formula; case; theory; remark; result
gaseous FeCl2; -; PBE0-D3(BJ); -; "magnitude of the dipole moment 0.00 D; HOMO level -8.35 eV; theoretical E_LUMO − E_HOMO 4.69 eV; ZPVE 6.1 kJ mol⁻¹; S°(298 K) 290 J/(mol K); harmonic frequency of the strongest IR band 505 cm⁻¹"
gaseous ZrCp; name: (cyclopentadienyl)zirconium; ωB97M-V without VV10//ωB97X-D3(BJ); a ground state's spin is unsure; magnitude of the dipole moment 1.58 D
gaseous Sc(C2H5)Cl2; -; ωB97X-D3(BJ); -; permanent electric dipole moment (μ) 3.09 D
gaseous AsPh3; -; PBE0-D3(BJ); -; "magnitude of the dipole moment 1.23 D; HOMO level -6.45 eV; theoretical E_LUMO − E_HOMO 5.80 eV; ZPVE 717.8 kJ mol⁻¹; S°(298 K) 531 J/(mol K); harmonic frequency of the strongest IR band 720 cm⁻¹"
gaseous HfF2(NMe2); name: (dimethylamido)difluorohafnium; ωB97M-V without VV10//ωB97X-D3(BJ); -; magnitude of the dipole moment 2.67 D
gaseous COBr; name: bromooxocarbon; ωB97M-V without VV10//ωB97X-D3(BJ); -; magnitude of the dipole moment 0.39 D
gaseous FeC8H28N2Si4, the monomer of Fe2(C4H14NSi2)4 (C4H14NSi2 has SMILES C[SiH](C)[N-][SiH](C)C); from the crystal with space group P-1, 1 formula unit per primitive cell; rev-vdW-DF2; the crystal's bond lengths may be wrong, to judge by measurements; net dipole moment 1.11 D
neutral Ne atom interacting with a neutral Ag atom in vacuum; lowest electronic state found, positive if the Ag end is positive; scalar-relativistic r2SCAN; -; "dipole moment with the atoms 1.8 Å apart -2.43 D; dipole moment with the atoms 2 Å apart -1.91 D; dipole moment with the atoms 2.2 Å apart -1.46 D; dipole moment with the atoms 2.4 Å apart -1.08 D; dipole moment with the atoms 2.6 Å apart -0.79 D; dipole moment with the atoms 2.8 Å apart -0.56 D"
gaseous [AlCl2(NH2)]2; -; PBE0-D3(BJ); -; "magnitude of the dipole moment 0.00 D; HOMO level -9.11 eV; theoretical E_LUMO − E_HOMO 8.16 eV; ZPVE 166.9 kJ mol⁻¹; S°(298 K) 438 J/(mol K); harmonic frequency of the strongest IR band 879 cm⁻¹"
gaseous SeHI; name: hydridoiodoselenium; ωB97M-V without VV10//ωB97X-D3(BJ); -; magnitude of the dipole moment 0.78 D
gaseous Co(CH3)Cl; -; ωB97X-D3(BJ); -; permanent electric dipole moment (μ) 2.56 D
gaseous TiCl3(OH); name: trichloro(hydroxo)titanium; ωB97M-V without VV10//ωB97X-D3(BJ); -; magnitude of the dipole moment 2.50 D
gaseous Fe(CO)2; name: dicarbonyliron; ωB97M-V without VV10//ωB97X-D3(BJ); -; magnitude of the dipole moment 0.01 D
gaseous Mn(MeCp); name: (methylcyclopentadienyl)manganese; ωB97M-V without VV10//ωB97X-D3(BJ); -; magnitude of the dipole moment 0.52 D
neutral Al atom interacting with a neutral Ti atom in vacuum; lowest electronic state found, positive if the Ti end is positive; scalar-relativistic r2SCAN; -; "dipole moment with the atoms 0.15 Å apart -0.97 D; dipole moment with the atoms 0.2 Å apart -0.32 D; dipole moment with the atoms 0.25 Å apart 0.06 D; dipole moment with the atoms 0.3 Å apart -0.17 D; dipole moment with the atoms 0.35 Å apart 3.77 D; dipole moment with the atoms 0.4 Å apart 3.95 D"
gaseous ScCp2(NHMe); -; PBE0-D3(BJ); -; "magnitude of the dipole moment 0.34 D; HOMO level -6.00 eV; theoretical E_LUMO − E_HOMO 4.88 eV; ZPVE 583.9 kJ mol⁻¹; S°(298 K) 467 J/(mol K); harmonic frequency of the strongest IR band 800 cm⁻¹"
gaseous SiF4; -; PBE0-D3(BJ); -; "magnitude of the dipole moment 0.00 D; HOMO level -12.80 eV; theoretical E_LUMO − E_HOMO 12.28 eV; ZPVE 33.0 kJ mol⁻¹; S°(298 K) 284 J/(mol K); harmonic frequency of the strongest IR band 1026 cm⁻¹"
gaseous WCl5I; -; ωB97X-D3(BJ); -; permanent electric dipole moment (μ) 0.83 D
neutral Be atom interacting with a neutral Ba atom in vacuum; lowest electronic state found, positive if the Ba end is positive; scalar-relativistic r2SCAN; -; dipole moment with the atoms 2.6 Å apart 8.06 D
neutral P atom interacting with a neutral Ba atom in vacuum; lowest electronic state found, positive if the Ba end is positive; scalar-relativistic r2SCAN; -; "dipole moment with the atoms 0.25 Å apart 0.41 D; dipole moment with the atoms 0.3 Å apart 0.62 D; dipole moment with the atoms 0.35 Å apart -4.65 D; dipole moment with the atoms 0.4 Å apart -4.43 D; dipole moment with the atoms 0.45 Å apart -2.44 D; dipole moment with the atoms 0.5 Å apart -2.37 D"
neutral La atom interacting with a neutral Lu atom in vacuum; lowest electronic state found, positive if the Lu end is positive; scalar-relativistic r2SCAN; -; "dipole moment with the atoms 1.5 Å apart -1.44 D; dipole moment with the atoms 1.6 Å apart -1.35 D; dipole moment with the atoms 1.8 Å apart -1.36 D; dipole moment with the atoms 2 Å apart -1.06 D; dipole moment with the atoms 2.2 Å apart -2.27 D; dipole moment with the atoms 2.4 Å apart -3.76 D"
neutral Ne atom interacting with a neutral La atom in vacuum; lowest electronic state found, positive if the La end is positive; scalar-relativistic r2SCAN; -; "dipole moment with the atoms 1.1 Å apart 0.98 D; dipole moment with the atoms 1.2 Å apart 0.06 D; dipole moment with the atoms 1.3 Å apart -0.58 D; dipole moment with the atoms 1.4 Å apart -0.97 D; dipole moment with the atoms 1.5 Å apart -1.16 D; dipole moment with the atoms 1.6 Å apart -1.22 D"
neutral N atom interacting with a neutral Si atom in vacuum; lowest electronic state found, positive if the Si end is positive; scalar-relativistic r2SCAN; -; "dipole moment with the atoms 0.4 Å apart -2.55 D; dipole moment with the atoms 0.45 Å apart -2.66 D; dipole moment with the atoms 0.5 Å apart -2.64 D; dipole moment with the atoms 0.6 Å apart -2.45 D; dipole moment with the atoms 0.7 Å apart -2.19 D; dipole moment with the atoms 0.8 Å apart 0.25 D"
gaseous YCl3(SMe2); name: trichloro(dimethyl sulfide)yttrium; ωB97M-V without VV10//ωB97X-D3(BJ); -; magnitude of the dipole moment 4.86 D
gaseous [GaMe2(OMe)]2; -; PBE0-D3(BJ); -; "magnitude of the dipole moment 0.09 D; HOMO level -7.02 eV; theoretical E_LUMO − E_HOMO 6.66 eV; ZPVE 601.2 kJ mol⁻¹; S°(298 K) 579 J/(mol K); harmonic frequency of the strongest IR band 1104 cm⁻¹"
neutral Ca atom interacting with a neutral In atom in vacuum; lowest electronic state found, positive if the In end is positive; scalar-relativistic r2SCAN; -; "dipole moment with the atoms 0.6 Å apart -3.36 D; dipole moment with the atoms 0.7 Å apart -2.78 D; dipole moment with the atoms 0.8 Å apart -2.52 D; dipole moment with the atoms 0.9 Å apart -3.00 D; dipole moment with the atoms 1 Å apart -3.83 D; dipole moment with the atoms 1.1 Å apart -4.66 D"
gaseous ReO(NMe2); name: (dimethylamido)oxorhenium; ωB97M-V without VV10//ωB97X-D3(BJ); -; magnitude of the dipole moment 5.11 D
neutral Cd atom interacting with a neutral Cs atom in vacuum; lowest electronic state found, positive if the Cs end is positive; scalar-relativistic r2SCAN; -; "dipole moment with the atoms 0.8 Å apart -2.67 D; dipole moment with the atoms 0.9 Å apart 1.78 D; dipole moment with the atoms 1 Å apart 2.76 D; dipole moment with the atoms 1.1 Å apart 4.23 D; dipole moment with the atoms 1.2 Å apart 5.16 D; dipole moment with the atoms 1.3 Å apart 5.80 D"
neutral Ne atom interacting with a neutral Mn atom in vacuum; lowest electronic state found, positive if the Mn end is positive; scalar-relativistic r2SCAN; -; "dipole moment with the atoms 1.5 Å apart -3.13 D; dipole moment with the atoms 1.6 Å apart -2.86 D; dipole moment with the atoms 1.8 Å apart -2.42 D; dipole moment with the atoms 2 Å apart -2.03 D; dipole moment with the atoms 2.2 Å apart -1.66 D; dipole moment with the atoms 2.4 Å apart -1.32 D"
neutral Zn atom interacting with a neutral Ru atom in vacuum; lowest electronic state found, positive if the Ru end is positive; scalar-relativistic r2SCAN; -; "dipole moment with the atoms 2.2 Å apart 0.20 D; dipole moment with the atoms 2.4 Å apart 0.05 D"
gaseous Ru(C2H5)(dmbd)I(CO)2; dmbd: 2,3-dimethylbutadiene; ωB97X-D3(BJ); -; permanent electric dipole moment (μ) 6.76 D
gaseous Ir4F20; from the crystal with space group P21/c, 2 formula units per primitive cell, hypothetical packing copied from the Rh analogue; rev-vdW-DF2; -; "net dipole moment 0.00 D; harmonic frequency of the softest vibrational mode 17 cm⁻¹; average iridium–fluorine bond length 1.929 Å"